Calculated properties

acetylacetone (enol) adsorbed on amorphous SiO2 with 4.1 F per nm², coverage 0.69 per nm², intact by ωB97M-V//r²SCAN+rVV10 (remark: not checked against measurements; one small patch, and a learned potential made the glass; the surface is metastable, as it has a lower form) → adsorption energy (negative if bound) -0.85 eV